Calculated properties

compound  symmetry  system  functional  remark  result
Si  -  point defect Fe_Si, net charge -1, spin state S = 5/2, defect symmetry ~Td  HSE06  -  total spin population on the Fe atoms 3.85 electrons; total spin population on the Si atoms 1.15 electrons
H-decorated O vacancy near the interface of amorphous SiO2 on amorphous InGaZnO4 (interface model 2)  -  3.2 Å deep in a-InGaZnO4, measured from interface 1  HSE06  one site in one model; a nearby site is lower; a lower state of another sort isn't counted; a lower structure may be missing; the passivant doesn't stay bonded at the defect; includes a wider rearrangement of the stack; not checked against measurements  energy released on binding a free H atom, with the defect in charge state +2 both before and after 2.94 eV
amorphous SiCN:H with a hydrogen content of 39 at.% (simulation cell Si36N22C28H54)  -  one CO2 molecule, lowest-energy site in one cell, centered 2.77 Å from the nearest atom of the pristine glass, shortest contact O–H 2.52 Å  rev-vdW-DF2 on r2SCAN+rVV10 geometries  not checked against measurements; the glass is a bond-switching model; for the intact gas, which may also react with the glass  solution energy (relative to the free gas, negative if bound) -0.42 eV
pair of neutral Cr and Re atoms in vacuum  -  lowest potential curve found, separated-atom asymptote set to zero  scalar-relativistic r2SCAN  not checked against measurements; lacks spin-orbit coupling, which matters here  two-body interaction energy at 1.6 Å separation 1.746 eV; two-body interaction energy at 1.8 Å separation -0.805 eV; two-body interaction energy at 2 Å separation -1.476 eV
bare (110)-oriented molybdenum surface  -  ordered monolayer of the thiol C11H24S (R-SH → RS* + ½ H2, R = undecyl), molecular coverage 4.77 nm⁻², 1 per periodic cell  optB88-vdW on rev-vdW-DF2 geometries  this kind of calculation missed its lab check; such changes were mostly too negative; noisy by about 0.05 eV  work-function modification Δϕ due to the coating -2.09 eV
Al2Cu  I4/mcm, No. 140  randomly distributed substitutional Cu on Al sites, c = 2.9/100 per lattice site, or 4% relative to Al sites only  PBEsol  -  crystal density 4.66 g/cm3; ΔV/V0 vs. the defect-free crystal with equal site count (uncertainty ≥ 0.5 percentage points) -1.1 %
the gas-phase dissociative electron attachment e⁻ + CF3CH=CHCF3 → CF3CHCH⁻ + CF3  -  parent molecule: (E)-1,1,1,4,4,4-hexafluoro-2-butene  ωB97M-V//ωB97X-D3(BJ)  not checked against measurements  thermochemical onset at 0 K 3.05 eV
dissociative electron capture by gaseous CoO(OH)2 to give Co(OH)2 + O⁻  -  -  CCSD(T)//ωB97X-D3(BJ)  not checked against measurements; some of this molecule's thresholds have a large triples correction  thermochemical onset at 0 K 1.22 eV